Simulation summary

Calculations on AlMe3 adsorbed on amorphous SiO2 with 4.1 F per nm² (coverage 0.69 per nm², intact) with ωB97M-V//r²SCAN+rVV10 (remark: not checked against measurements; one small patch, and a learned potential made the glass; counts from the monomer, though the vapour can be largely dimers; the surface is metastable, as it has a lower form; at best metastable, as a reacted form is lower in r2SCAN+rVV10) yield an adsorption energy (negative if bound) of -0.61 eV.